First-principles data

According to rev-vdW-DF2, Zr on W's site beside a vacancy of S in free-standing monolayer 2H-WS2 (remark: a lower bound, as the guest's own compounds aren't counted; not checked against measurements) has an uncharged-defect formation energy (W-rich, μ_Zr from bulk hcp Zr) of 1.12 eV and an uncharged-defect formation energy (S-rich, μ_Zr from bulk hcp Zr) of -0.12 eV.
According to HSE06, a single Si atom adsorbed on a suspended 2H-MoS2 monolayer (remark: not checked against measurements) has a formation energy when neutral (from diamond-structure Si) of 3.41 eV.
According to rev-vdW-DF2, F on Se's site in free-standing monolayer 2H-WSe2 (remark: not checked against measurements) has a neutral defect formation energy referenced to F2 gas and solid Se of -0.41 eV.